HfMg$_{2}$O$_{4}$ [C2/m] by r²SCAN → volumetric mass density 5.42 g cm⁻³, energy relative to the most stable decomposition products 90 meV per atom, crystal binding energy relative to isolated atoms 6.26 eV per atom
CsCu$_{3}$S$_{2}$ [C2/m] by DD-RSH-CAM with spin-orbit coupling → theoretical energy band gap 2.26 eV
Br$_{4}$NaSb [P2/c] by HSE06 → theoretical energy band gap 3.36 eV
MnTaOF$_{5}$·4H$_{2}$O [P2$_{1}$] by r2SCAN+U+rVV10 → volume 9.9 Å³/atom
Ag$_{2}$Ca$_{2}$Zn [Immm], neutral missing Ca atom (VCa), Ca-rich growth conditions by r²SCAN → formation enthalpy 1.89 eV
rock-salt HgSe [Fm$\bar{3}$m], without spin polarization by r2SCAN+rVV10 → volumetric mass density 10.02 g cm⁻³, crystal binding energy relative to isolated atoms 1.86 eV per atom, electronic density of states at the Fermi level N(E$_{F}$) 0.57 per eV per atom [measured: HgSe (F-43m): density 8.25 g/cm³ (300 K), cohesive energy 344 kJ/mol (heats of formation)]
Se$_{4}$SnSrZn [Ama2] by r2SCAN+rVV10 → theoretical energy band gap 2.11 eV [measured: Se4SnSrZn (orthorhombic): band gap 2.14 eV]
Ga$_{2}$Se$_{5}$ [C2/m], F in an interstitial position ($\mathrm{F_{i}}$) by r2SCAN+rVV10, against HSE06's band edges → defect donor level below the conduction band edge 1.56 eV, acceptor transition level relative to the valence band maximum 0.29 eV, distance of the deepest charge transition level from the closer band edge 0.29 eV
scheelite-type SrMoO4 [I41/a] by HSE06 with spin-orbit coupling where it matters, over all directions → conduction-band effective mass 2.58 m0
Ni$_{3}$ScZn$_{9}$ [C2/m] by r²SCAN → volume 13.7 Å³/atom
GaIn$_{3}$Sb$_{4}$ [P$\bar{4}$3m] by HSE06 with spin-orbit coupling → theoretical energy band gap 0.15 eV
Hf$_{2}$NSnZr [Cmcm] by r²SCAN → volumetric mass density 10.86 g cm⁻³, energy relative to the most stable decomposition products 50 meV per atom, crystal binding energy relative to isolated atoms 6.37 eV per atom, electronic density of states at the Fermi level N(E$_{F}$) 0.46 per eV per atom
L10 CdPt(100) slab by r²SCAN → workfunction 4.22 eV
C$_{2}$Nb$_{2}$V [C2/c] by r²SCAN → compression modulus 227 GPa
NaBiTe2 [R-3m] by an optimally tuned hybrid (PBE-based, with a spin-orbit correction) → theoretical E$_{g}$^dir − E$_{g}$ (optimally tuned hybrid) 0.11 eV
AlGd$_{3}$O [Pm$\bar{3}$m] by r²SCAN → volumetric mass density 7.82 g cm⁻³, energy relative to the most stable decomposition products 20 meV per atom, crystal binding energy relative to isolated atoms 5.13 eV per atom, electronic density of states at the Fermi level N(E$_{F}$) 0.36 per eV per atom